With r2SCAN meta-GGA, we obtain for Pt-site Zn in L12 InPt3 (1 in 24) a density of states within about 0.4 eV of the Fermi energy of 0.577 states/eV per atom.
Calculations on the (10-10) surface of HfCuZn (space group P-62m) (5.8 Å film) with BLYP (remark: doubtful: it includes the strain energy of another functional's geometry) yield a γ_surf of 1.9 J/m^2.
With r2SCAN meta-GGA, we obtain for the (11-20) surface of Hf4AuZnN2 (space group P-6m2) (4.8 Å film) a density of states within about 0.2 eV of the Fermi energy of 0.615 states/eV per atom.
With DFT (PBEsol), we obtain for tetragonal Co5CrGa4 (space group P4/mmm, No. 123) a bulk elastic modulus of 206 GPa.
Calculations on a neutral missing Sb atom in rhombohedral Al7P4Sb3 (space group R3, No. 146) (42-atom cell) with r2SCAN meta-GGA yield an average outward displacement of the defect's nearest neighbors of -0.305 Å and a greatest distance moved by any host atom of 0.558 Å.
With r2SCAN meta-GGA, we obtain for the (11-20) surface of BiSF (space group P63mc) (6.0 Å film) an E_vac − E_CBM of 3.3 eV.
Calculations on the (010) surface plane of monoclinic ordered Si1.5Ge0.5C (space group Cm, No. 8) (9.3 Å film) with r2SCAN meta-GGA yield a γ_surf of 1.3 J/m^2.
With DFT (PBEsol), we obtain for Cu substituting for Pt in La2PtAuZn4 (space group Amm2) (1 in 4) a density of states within about 0.4 eV of the Fermi energy of 0.570 states/eV per atom.
With HISS, we obtain for monoclinic AcCFN2 (space group P21/m, No. 11) an electron band mass of 0.81 m₀.
With LAK, we obtain for neutral antisite As on the Al sublattice (site 4 of 7) in monoclinic ordered In0.125Al0.875P0.75As0.25 (space group Cm, No. 8) (32-atom cell) a calculated largest gap near E_F of 0.470 eV and a calculated energy of the lowest unoccupied state relative to the highest occupied state of 0.255 eV.
With r2SCAN meta-GGA, we obtain for the (110) surface plane of cubic AlNiP (space group F-43m, No. 216) (15.4 Å film) a density of states within about 0.2 eV of the Fermi energy of 0.182 states/eV per atom.
With DFT-LDA, we obtain for Se-site P in a sheet of Se2Te (1 in 24) a calculated largest gap near E_F of 0.471 eV and a calculated energy of the lowest unoccupied state relative to the highest occupied state of 0.000 eV.
With HSE06 hybrid DFT, we obtain for neutral O at an interstitial site in orthorhombic Ta13W3 (space group Amm2, No. 38) (32-atom cell, Ta-rich) (remark: doubtful: it includes the strain energy of another functional's geometry) a defect formation enthalpy ΔH_f of -4.0 eV.
With r2SCAN meta-GGA, we obtain for a neutral Ir-on-In antisite (7-fold site) in Ir3In7 (space group Im-3m) (40-atom cell, Ir-rich) (remark: doubtful) a defect formation enthalpy ΔH_f of 0.8 eV.
With HISS, we obtain for orthorhombic CaH4Pt (space group Immm, No. 71) a calculated energy gap of 2.2 eV.
Calculations on the (100) surface of Zr3SnN (space group Cmcm) (5.1 Å film) with vdW-DF2 (remark: doubtful: it includes the strain energy of another functional's geometry) yield a γ_surf of 1.5 J/m^2.
Calculations on the (10-10) surface plane of hexagonal NV2Zn (space group P63/mmc, No. 194) (5.0 Å film) with BEEF-vdW yield a density of states within about 0.2 eV of the Fermi energy of 0.920 states/eV per atom.
Calculations on the (110) surface plane of monoclinic AsN2S2Y6 (space group C2/m, No. 12) (5.3 Å film) with DFT (PBEsol) yield a work function φ of 2.9 eV.
With r2SCAN meta-GGA, we obtain for a neutral H interstitial in H6Cu3NiO6Cl2 (space group R-3m) (36-atom cell) a density of states within about 0.4 eV of the Fermi energy of 0.107 states/eV per atom, a spin polarization near E_F of -48.96 %, a net μ_spin per cell of 9 μB and a maximum site-projected spin moment of 1.694 μB.
With r2SCAN+D3(BJ), we obtain for the (010) surface plane of monoclinic O3SrZr (space group C2/c, No. 15) (10.0 Å film) an IP of 4.7 eV.
Calculations on the (10-11) surface plane of rhombohedral Bi2Sr3 (space group R-3c, No. 167) (10.4 Å film) with PBEsol+D3(BJ) yield an IP of 3.4 eV.
Calculations on the (100) surface of alpha-Sr2VO4 (space group I4/mmm) (9.4 Å film) with DFT (PBEsol) yield a magnetic moment of 0.1 μB per atom.
Calculations on Ta-site Na (site 1 of 3) in trigonal HfN6Ta3Zr2 (space group P3m1, No. 156) (1 in 12) with HSE06 hybrid DFT (remark: doubtful: it includes the strain energy of another functional's geometry) yield an energy of substitution of 2.4 eV.
Calculations on tetragonal ordered Cs0.5Rb1.5PdH4 (space group P-4, No. 81) with WC yield an electron band mass of 1.05 m₀.
With HSE06 hybrid DFT, we obtain for the (001) surface plane of tetragonal AgSe2Y (space group P-421m, No. 113) (12.8 Å film) an E_vac − E_CBM of 3.4 eV.
Calculations on the (001) surface plane of pyrite-type N2Si (11.1 Å film) with r2SCAN meta-GGA yield an E_vac − E_CBM of 2.2 eV.
Calculations on Sn substituting for Sb (site 2 of 4) in In4AlAsSb4 (space group Imm2) (1 in 12) with SOGGA11 (remark: doubtful: it includes the strain energy of another functional's geometry) yield an energy of substitution of 0.6 eV.
With B3PW91, we obtain for monoclinic Ba3O8Sr3Zr (space group C2/m, No. 12) an average volume per atom of 19 Å^3/atom.
With DFT (PBEsol), we obtain for orthorhombic CrFe2Rh3 (space group Cmmm, No. 65) (remark: doubtful) a polycrystalline P-wave velocity of 6.008 km s⁻¹, a transverse sound velocity v_t of the polycrystalline aggregate of 3.410 km s⁻¹ and an elastic-constant Debye temperature T_D of 485.7 K.
Calculations on the (100) surface plane of tetragonal InPt8 (space group I4/mmm, No. 139) (12.6 Å film) with r2SCAN+SOC yield a density of states within about 0.2 eV of the Fermi energy of 1.130 states/eV per atom.
Calculations on a neutral missing Ni atom in cubic GeNiRh2 (space group Fm-3m, No. 225) (32-atom cell) with r2SCAN meta-GGA yield a density of states within about 0.4 eV of the Fermi energy of 0.702 states/eV per atom, a spin polarization near E_F of -60.82 %, a net μ_spin per cell of 10.44 μB and a maximum site-projected spin moment of 0.932 μB.
With HSE06 hybrid DFT, we obtain for the (110) surface of SrYAgSSe2 (space group Cmcm) (3.9 Å film) a γ_surf of 0.6 J/m^2.